First-principles data

r2SCAN meta-GGA run on (001) PbBa₂ surface (space group Pnma), slab thickness = 5.3 Å finished: mean nearest-neighbour (NN) spacing = 3.470 angstrom, film thickness measured between the outermost atomic centers = 5.005 angstrom, min. internuclear distance = 3.342 angstrom
r2SCAN meta-GGA run on (112̄0) Pb₂CGe surface (space group R3m), slab thickness = 6.1 Å finished: mean nearest-neighbour (NN) spacing = 2.193 angstrom, film thickness measured between the outermost atomic centers = 5.452 angstrom, min. internuclear distance = 1.294 angstrom
GGA-PBEsol run on cobalt digermanide (CoGe₂), (100) surface slab, about 7 Å thick, with iridium in place of the outermost cobalt finished: mean nearest-neighbour (NN) spacing = 2.432 angstrom, thickness between the outermost atoms = 5.805 angstrom, nearest-neighbor distance between a substituted site and the rest of the film = 2.452 angstrom
r2SCAN meta-GGA run on (101̄0) TiCr₂Ag₂Se₆ surface (space group P3̄1m), slab thickness = 5.4 Å finished: mean nearest-neighbour (NN) spacing = 2.448 angstrom, film thickness measured between the outermost atomic centers = 3.870 angstrom, min. internuclear distance = 2.353 angstrom
r2SCAN meta-GGA run on (100) In₂Ti surface (space group Cmmm), slab thickness = 8.5 Å finished: mean nearest-neighbour (NN) spacing = 2.936 angstrom, film thickness measured between the outermost atomic centers = 7.922 angstrom, min. internuclear distance = 2.833 angstrom
r2SCAN meta-GGA run on (100) Pt₂Ir₂La₂P₃ surface (space group I4̄m2), slab thickness = 6.1 Å finished: mean nearest-neighbour (NN) spacing = 2.504 angstrom, film thickness measured between the outermost atomic centers = 4.485 angstrom, min. internuclear distance = 2.302 angstrom
r2SCAN meta-GGA run on Nb5W4 (space group I4/mmm), (110) surface, 13.7 Å film finished: mean nearest-neighbour (NN) spacing = 2.745 angstrom, film thickness measured between the outermost atomic centers = 11.40 angstrom, min. internuclear distance = 2.712 angstrom
r2SCAN meta-GGA run on (100) Nb₃B₄ surface (space group Immm), slab thickness = 7.8 Å finished: mean nearest-neighbour (NN) spacing = 2.031 angstrom, film thickness measured between the outermost atomic centers = 6.170 angstrom, min. internuclear distance = 1.752 angstrom
GGA-PBEsol run on Na2TlNbO4 (space group I-42m), (100) surface, 8.8 Å film finished: mean nearest-neighbour (NN) spacing = 2.057 angstrom, film thickness measured between the outermost atomic centers = 7.784 angstrom, min. internuclear distance = 1.812 angstrom
HSE06 hybrid DFT run on calcium wolframate (CaWO₄) (space group I4₁/a), (101) slab, slab thickness = 14.2 Å finished: mean nearest-neighbour (NN) spacing = 1.875 angstrom, film thickness measured between the outermost atomic centers = 13.34 angstrom, min. internuclear distance = 1.750 angstrom
HSE06 hybrid DFT run on (100) AlGaBaTe₄ surface (space group P4/nbm), slab thickness = 12.6 Å finished: mean nearest-neighbour (NN) spacing = 2.763 angstrom, film thickness measured between the outermost atomic centers = 11.52 angstrom, min. internuclear distance = 2.621 angstrom
r2SCAN meta-GGA run on Nb5Cu (space group P4/mmm), (110) surface, 9.3 Å film finished: mean nearest-neighbour (NN) spacing = 2.724 angstrom, film thickness measured between the outermost atomic centers = 7.085 angstrom, min. internuclear distance = 2.702 angstrom